Computed values

4H-silicon carbide, Cl-As pair (Cl_{C}–As_{Si}), 4H polytype, charge +1, spin 1/2, on the hexagonal site of C and the hexagonal site of Si, about Cs symmetry, nucleus: Si with 4 C at 1.89 to 1.90 Å, 2.65 Å from the atom with the most spin / r2SCAN on HSE06 geometries / integrated spin magnetization in the atom's Voronoi volume 0.052 electrons
monoclinic HfO2 (P21/c), Zr on Hf's site next to interstitial H, charge 0, spin 1/2, about C1 symmetry, nucleus: Zr with 7 O at 2.14 to 2.25 Å and 1 H at 2.34 Å, part of the defect and with the most spin / HSE06 (remark: this charge is never the stable one) / integrated spin magnetization in the atom's Voronoi volume 0.480 electrons / N_s↑ − N_s↓ in the atom's PAW sphere 0.040 electrons / d-orbital spin population in the atom's PAW sphere 0.361 electrons / f component of the site's PAW-sphere spin magnetisation 0.001 electrons
m-zirconium dioxide, Ta-N pair (Ta_{Zr}–N_{O}), charge -1, spin 1/2, on the O site with 4 Zr at a mean 2.21 Å, about C1 symmetry, nucleus: Zr with 7 O at 2.05 to 2.29 Å, 3.48 Å from the atom with the most spin / DD-PBE0 on HSE06 geometries / integrated spin magnetization in the atom's Voronoi volume 0.009 electrons
diamond cubic silicon, Te-vacancy complex (V_{Si}–Te_{Si}), charge 0, spin 1, about C3v symmetry, nucleus: Si with 4 Si at 2.36 to 2.37 Å, 3.97 Å from the atom with the most spin, mean of 6 alike / DD-PBE0 on HSE06 geometries (remark: the ground state is unsure) / integrated spin magnetization in the atom's Voronoi volume 0.033 electrons
hafnium silicate (I4₁/amd, No. 141), Si-La pair (Si_{Hf}–La_{Hf}), charge -2, spin 1/2, about C1 symmetry, nucleus: La with 8 O at 2.29 to 2.46 Å, part of the defect, 3.29 Å from the atom with the most spin / DD-PBE0 on HSE06 geometries / integrated spin magnetization in the atom's Voronoi volume 0.001 electrons
wurtzite ZnO (P63mc), Ni on Zn's site, charge 0, spin 1, about Cs symmetry, nucleus: Ni with 4 O at 1.96 to 1.99 Å, part of the defect and with the most spin / PBEsol on HSE06 geometries / integrated spin magnetization in the atom's Voronoi volume 1.675 electrons